When Fe3Ru5Co2Ni4 in Amm2 is calculated with PET-OMat-S (machine-learned potential), the shear modulus (Hill average) is 109.7 GPa, the Young's modulus (Hill average) is 261.5 GPa, the highest zone-centre vibration of the computed cell is 257.8 cm⁻¹, the Poisson's ratio (Hill average) is 0.192, the longitudinal speed of sound in a polycrystal is 5.317 km/s and the transverse speed of sound in a polycrystal is 3.284 km/s.

We ran PBEsol on monoclinic CdZn2SSe2 in Cm, no. 8 and found that its shear modulus (Hill average) is 24.65 GPa, its Young's modulus (Hill average) is 65.49 GPa, its Poisson's ratio (Hill average) is 0.329, its longitudinal speed of sound in a polycrystal is 4.301 km/s, its transverse speed of sound in a polycrystal is 2.173 km/s and its elastic Debye temperature is 255.2 K.

We ran PET-OMat-S (machine-learned potential) on orthorhombic CoB in Cmcm, no. 63 and found that its shear modulus (Hill average) is 139.6 GPa, its Young's modulus (Hill average) is 360.3 GPa, its Poisson's ratio (Hill average) is 0.291, its longitudinal speed of sound in a polycrystal is 7.991 km/s, its transverse speed of sound in a polycrystal is 4.340 km/s and its elastic Debye temperature is 726.4 K. Measurements on CoB (Pnma) find a Debye temperature of 696 K (calorimetric, low-temperature specific heat).

When orthorhombic Hf4RhPd in Cmmm, no. 65 is calculated with PET-OMat-S (machine-learned potential), the shear modulus (Hill average) is 51.49 GPa, the Young's modulus (Hill average) is 137.8 GPa, the Poisson's ratio (Hill average) is 0.338, the longitudinal speed of sound in a polycrystal is 3.974 km/s, the transverse speed of sound in a polycrystal is 1.964 km/s and the elastic Debye temperature is 245.4 K.

We ran MACE-MPA-0 (machine-learned potential) on tetragonal YRu2Zn2C in P4/mmm, no. 123 and found that its shear modulus (Hill average) is 68.66 GPa, its Young's modulus (Hill average) is 180.6 GPa, its elastic constant C11 is 288.0 GPa, its elastic constant C12 is 117.7 GPa, its elastic constant C13 is 107.3 GPa and its elastic constant C33 is 236.1 GPa.

When monoclinic AlIn3S4 in Pm, no. 6 is calculated with PET-MAD-S 1.6 (machine-learned potential) (remark: doubtful: it relaxed to a cell whose proportions differ from the given one's by over 8%), the shear modulus (Hill average) is 15.79 GPa, the Young's modulus (Hill average) is 38.69 GPa, the highest zone-centre vibration of the computed cell is 418.0 cm⁻¹, the energy of mixing from InS and AlS in the Pnnm structure is 10.35 meV/atom, the Poisson's ratio (Hill average) is 0.225 and the longitudinal speed of sound in a polycrystal is 3.239 km/s.

We ran PET-OMat-S (machine-learned potential) on hexagonal Hf4AlC3 in P6_3/mmc, no. 194 and found that its shear modulus (Hill average) is 122.7 GPa, its Young's modulus (Hill average) is 296.3 GPa, its elastic constant C11 is 347.1 GPa, its elastic constant C12 is 87.80 GPa, its elastic constant C13 is 83.41 GPa and its elastic constant C33 is 317.3 GPa.

We ran MACE-MPA-0 (machine-learned potential) on tetragonal MgY2Au in P4/mmm, no. 123 and found that its shear modulus (Hill average) is 24.57 GPa, its Young's modulus (Hill average) is 63.78 GPa, its elastic constant C11 is 87.41 GPa, its elastic constant C12 is 47.33 GPa, its elastic constant C13 is 42.38 GPa and its elastic constant C33 is 54.37 GPa.